Hf3Pd5 (space group P4/mmm), (110) surface, 12.0 Å film by r²SCAN+D3(BJ)-ATM (remark: doubtful: it includes the strain energy of another functional's geometry) → γ_surf 1.86 J/m2
Cd₅HgS₄Te₂ (space group #1), neutral missing S atom (VS) (site 4 of 4), supercell of 24 atoms by HLE17 → calculated width of the largest electronic gap close to EF 1.369 eV, calculated E_gap (HOMO-LUMO) 1.369 eV
La-Pt-Cu compound La₃PtCu (space group #12) by SG4 → DOS within ~0.2 eV of EF 1.004 states/eV per atom
Zn₂Sn₂NAs₃ (space group #5), Ge atom occupying an As lattice site (GeAs) (site 1 of 2), site fraction 1/12 by HSE06 → calculated E_gap (HOMO-LUMO) 0.101 eV, total spin moment ms of the cell 1 μ_B, maximum local spin moment 0.255 μ_B
CsLaSTe (space group #160), neutral missing Cs atom (VCs), supercell of 28 atoms by r²SCAN+rVV10 (remark: doubtful: the moment doesn't fit the electron count, so bands are partly filled on this k-mesh) → calculated width of the largest electronic gap close to EF 1.996 eV, calculated E_gap (HOMO-LUMO) 0.000 eV
calcium scandium zirconium nitride (CaSc₂Zr₃N₆) (space group #2), neutral missing Zr atom (VZr) (site 1 of 2), supercell of 36 atoms by PBEsol (remark: doubtful: it relaxed to a cell whose proportions differ from the given one's by over 8%) → DOS within ~0.4 eV of EF 0.121 states/eV per atom
hafnium zirconium titanium nitride (Hf₂ZrTiN₂) (space group #38), (010) surface, 3.7 Å slab by PBEsol → work function Φ 3.79 eV
ZrNiPt7 (space group Fmm2) by r²SCAN → net spin moment 0.17 μB per atom
Mg-Ag-Bi compound Mg₄Ag₅Bi (space group #123) by r²SCAN → formation enthalpy -0.12 eV atom⁻¹
vanadium zinc nitride (V₂ZnN) (space group #166), (112̄0) surface, 7.1 Å slab by optB88-vdW (remark: doubtful: it includes the strain energy of another functional's geometry) → γ_surf 2.58 J/m2
Ba₂CuO₂F (space group #166), neutral missing O atom (VO), supercell of 42 atoms by r²SCAN → average displacement of first-nearest-neighbor atoms away from the defect site -0.116 Å, maximum atomic displacement in the host lattice 0.171 Å
CrCo3 (space group Pm-3m), W substituting for Cr, 1 in 8 by PBEsol (remark: doubtful) → DOS within ~0.4 eV of EF 1.230 states/eV per atom, total spin moment ms of the cell 2.476 μ_B, maximum local spin moment 1.214 μ_B
Ca₂O₂Cl₃ (010) surface (space group #12), 4.0 Å slab by HSE06 (remark: doubtful: it includes the strain energy of another functional's geometry) → γ_surf 0.23 J/m2
titanium tungsten silicide (Ti₃WSi₈) (space group #21) by HISS+SOC → DOS within ~0.4 eV of EF 0.252 states/eV per atom
Ca-Ga-Al compound Ca₂Ga₃Al (space group #8) by r²SCAN → DOS within ~0.2 eV of EF 0.291 states/eV per atom
magnesium mercury selenide (MgHgSe₂) (space group #8), (010) surface, 6.4 Å slab by r²SCAN → γ_surf 0.38 J/m2